Calculated properties

- MgPbTi2O6 (magnesium lead titanium oxide) (Pmm2, #25): DFT (PBEsol) K_0 65 GPa
- BeZnGeSiAs4 (I-4): DFT (PBEsol) K_0 75 GPa
- Cs2TiIBr4Cl (I4mm): DFT (PBEsol) K_0 11 GPa
- K2LiTlI4 (potassium lithium thallium iodide) (P2/m, #10): PET-OMat-S (machine-learned potential) K_0 11 GPa
- ordered AlP0.4As0.6 (R3m, #160): DFT (PBEsol) K_0 78 GPa
- ordered PbS0.2Se0.2Te0.6 (R3m, #160): DFT (LDA) K_0 53 GPa
- In2GaAl3P6 (indium gallium aluminum phosphide) (P-4m2, #115): PET-OMAD-S+D3(BJ) (machine-learned potential) K_0 81 GPa
- YZr3 (Pmm2): DFT (PBEsol) K_0 79 GPa
- B2 PdCu (Pm-3m, #221): DFT (PBEsol) K_0 187 GPa
- LaRh2In2B (lanthanum rhodium indium boride) (P4/mmm, #123): PET-OMat-S (machine-learned potential) K_0 105 GPa
- Hf4Nb4Ni3Pd intermetallic (I4mm, #107): DFT (PBEsol) K_0 159 GPa
- ordered RhZn2Ge0.5Si0.5 (P-6m2, #187): DFT (PBEsol) K_0 147 GPa
- Li2ZnSiSe2S2 (C2, #5): DFT (r2SCAN) K_0 44 GPa
- Sc2H2FBr3 (P3m1): PET-MAD-S 1.6+D3(BJ) (machine-learned potential) K_0 43 GPa
- CsScCdBr6 (cesium scandium cadmium bromide) (P312, #149): hybrid DFT (HSE06) K_0 13 GPa
- GaPTe2 (R-3m): DFT (PBEsol) K_0 52 GPa
- InAlBi2 (Pmmn): DFT (r2SCAN) K_0 50 GPa
- Ag6InSn intermetallic (P-6m2, #187): DFT (PBEsol) K_0 103 GPa
- ScAgZnAl intermetallic (F-43m, #216): PET-OMAD-S (machine-learned potential) K_0 94 GPa
- Ti2SnN (titanium tin nitride) (P63/mmc, #194): DFT (PBEsol) K_0 146 GPa
- YCuAl5 intermetallic (P4/mmm, #123): SevenNet-l3i5 (machine-learned potential) K_0 84 GPa
- Sc2Ni2Si (scandium nickel silicide) (Immm, #71): HSE12s K_0 132 GPa
- ordered CdCuSi0.5Ge0.5 (P-6m2, #187): hybrid DFT (HSE06) K_0 79 GPa
- K2CdO2 (potassium cadmium oxide) (I4/mmm, #139): MACE-MPA-0 (machine-learned potential) K_0 28 GPa
- RhPt intermetallic (P4/nmm, #129): DFT (PBEsol) K_0 293 GPa
- ordered Hf0.2Zr0.8S2 (C2/m, #12): rVV10 K_0 39 GPa
- LiScIrP (F-43m): MACE-MPA-0 (machine-learned potential) K_0 151 GPa
- IrCuAl6 (P4/mmm): DFT (PBEsol) K_0 132 GPa
- HfPb2GeO8 (Cmm2, #35): PET-OMat-S (machine-learned potential) K_0 156 GPa
- CaZr2SeO8 (Cmmm): DFT (PBEsol) K_0 182 GPa
- InSnTe3 (indium tin telluride) (P-31m, #162): rVV10 K_0 25 GPa
- ordered Pt2Ge0.5Si0.5 (P4/mmm, #123): hybrid DFT (HSE06) K_0 212 GPa